Calculated properties

RPBE run on C diffusion along the Σ3 (112)[1-10] symmetric tilt grain boundary in bcc Mo (remark: the same calculation in r2SCAN missed its lab check) finished: energy of the substitutional C above the most stable state of C there = 2.08 eV, energy of the interstitial C above the most stable state of C there = 0.00 eV
GGA-PBEsol run on migration of C atoms along the symmetric Σ7 [-111] tilt grain boundary on the (321) plane in fcc Rh (remark: the same calculation in r2SCAN missed its lab check) finished: energy of the substitutional C above the most stable state of C there = 0.75 eV, energy of the interstitial C above the most stable state of C there = 0.00 eV
r²SCAN run on carbon grain-boundary diffusion along the CSL Σ5 (310)[001] symmetric tilt boundary in face-centred cubic silver (remark: this method missed its lab check) finished: energy of the substitutional C above the most stable state of C there = 0.81 eV, energy of the interstitial C above the most stable state of C there = 0.00 eV